Simulation summary

- hydrogenated amorphous silicon nitride (SiN:H) with 20% H (modelled as Si44N62H26), reaction Si-N + H2O → Si-OH + H-N of one molecule with one Si-N bond, at one 1.71 Å bond picked as typical, with the attacked Si bonded to 4 N, and the leaving N to 3 Si at angles of 111° and 131° to the bond: r²SCAN+rVV10 (remark: barely checked against measurements; the glass is a bond-switching model; other bonds change too; probably about 0.2 eV too low, to judge by coupled cluster on molecules; the attacked bond doesn't fully break) E_TS (vs. free gas + empty glass) 1.93 eV, E_TS − E(lowest state of the molecule beside the bond) 1.52 eV
- interstitial O2 molecule in 1:2:1 amorphous In-Ga-Zn oxide (ratio In:Ga:Zn), site next to a void, relaxing at q = 0 to triplet O2 with no O–metal bonds: DD-PBE0 (remark: a learned potential made the glass; not checked against measurements, and a related check on crystals missed; one site in one model) (0/2−) thermodynamic transition level below the conduction band edge 0.93 eV, (0/−) thermodynamic transition level below the conduction band edge 1.16 eV, (−/2−) thermodynamic transition level below the conduction band edge 0.69 eV
- β-Si3N4(0001) termination carrying 6.0 NH2 + 6.0 NH per nm², Hf atom (in C12H30HfN3; bonded to 3 N, and to 2 N of the surface) of the adsorbed product of the step N-H* + Hf(NEt2)4 → N-Hf(NEt2)3* + HNEt2, adsorbate coverage of 0.67 per nm²: HSE06 ΔSCF on r²SCAN+rVV10 geometries (remark: not checked against measurements; the product may have lower forms; less sure for a transition metal in a compound) core-level Hf 4f7/2 binding-energy shift (relative to Hf bonded to 4 N in gaseous Hf(NEt2)4) -0.73 eV
- monoclinic (P21/c) HfO2 with In on 3.12% of the cation sites and Ta on 3.12% of the cation sites, stress-free, one quasi-random Hf30InTaO64 cell: HSE06 on r²SCAN+rVV10 geometries (remark: not checked against measurements) theoretical bandgap energy (counting any defect levels) 5.26 eV
- cubic metallic rhodium (Rh) (space group No. 225), free-standing (110) slab, 1.75 nm thick,, 13 monolayers, 300 K, transport along [1-10]: RPBE on rescaled r²SCAN geometries (remark: not checked against measurements; functionals differ widely on its moments) G_ball/W 36.8 G₀/nm, G_ballistic/A 1.61 ×10¹⁵ S/m², ballistic conductance per area normalized to the bulk value 0.712, relative conductivity σ/σ_bulk (constant-τ approximation, same τ for both) 0.554
- amorphous InGaZnO4 of low density (5.24 g/cm³), Ga atom (neighbours O at 1.81, 1.81, 1.85 and 1.94 Å; nearest metal Zn at 3.02 Å; 2.34 Å from the defect) at interstitial H (charge +1; as a hydroxyl; nearest metals Ga at 2.3 Å, Zn at 2.6 Å, In at 2.6 Å, Zn at 3.1 Å and Zn at 3.4 Å): r2SCAN (remark: such values missed their lab check; a learned potential made the glass) ⁷¹Ga quadrupolar coupling constant C_Q 22.1 MHz, EFG asymmetry parameter η 0.19
- RuO4 adsorbed on α-cristobalite SiO2(101) with 4.9 Si-CH3 per nm², coverage 0.61 per nm², intact: RPBE-D3//r²SCAN+rVV10 (remark: not checked against measurements; at best metastable, as a reacted form is lower in r2SCAN+rVV10) adsorption energy, negative when adsorption is favourable -0.38 eV
- Σ73 (11 5 0)[001] symmetric tilt grain boundary in bcc W: PBEsol+SOC + Landauer transport (remark: the same calculation in r2SCAN missed its lab check) areal resistance 1.45 fΩ m², mean electron reflectance 53.6 %, Landauer conductance divided by cross-sectional area 0.3693 ×10¹⁵ S/m²
- organosilicate glass (SiCOH) with CH3/Si = 1 (Si22C22O33H66 model), reaction Si-O + H2O → Si-OH + H-O of one molecule with one Si-O bond, one bond selected for low E_TS, r = 1.62 Å, θ(Si–O–Si) = 152°, nearest neighbors of attacked Si: 3 O and 1 C, of leaving O: 2 Si: transition-state theory on r²SCAN+rVV10 (remark: not checked against measurements; the glass is a bond-switching model; may be several orders of magnitude too high; no tunnelling or back reaction) decadic logarithm of the rate coefficient in s⁻¹ for a molecule in the site neighbouring the bond at 25 °C -7.7, reaction rate per bond at 25 °C in equilibrium with a gas reservoir at 1 bar (log10 of the value in s⁻¹) -11.6
- gaseous HfF3(NH3), name: amminetrifluorohafnium: PBE0-D3(BJ)//ωB97X-D3(BJ) (remark: not checked against measurements) vertical ionization energy 7.04 eV, AIE 5.84 eV, vertical first electron affinity 0.52 eV, AEA 0.61 eV, VDE of the anion 0.84 eV
- gas-phase reaction SiMe3(NC4H8) + NH3 → SiMe2(NH2)(NC4H8) + CH4, NC4H8: pyrrolidino: transition-state theory on ωB97M-V//PBE0-D3(BJ) (remark: not checked against measurements; the barrier from the reactants' complex may be much higher) log10 of the rate per molecule in s⁻¹ at a co-reactant partial pressure of 100 Pa and 200 °C -21.1, log10 of the rate per molecule in s⁻¹ at a co-reactant partial pressure of 100 Pa and 300 °C -17.0, log10 of the rate per molecule in s⁻¹ at a co-reactant partial pressure of 100 Pa and 400 °C -14.2
- amorphous Al2O3/amorphous SiO2 heterostructure, Al atom (bonded to 1 H at 1.62 Å and 4 O at 1.74 to 1.94 Å; bonded to the added H; 1.2 Å into the amorphous Al2O3 from the interface) at interstitial H (charge -1; 0.5 Å into the amorphous Al2O3 from the interface) in a stack: HSE06 (remark: one small model of the interface; includes a wider rearrangement of the stack) q_IAO(Al) in the ground state 1.18 e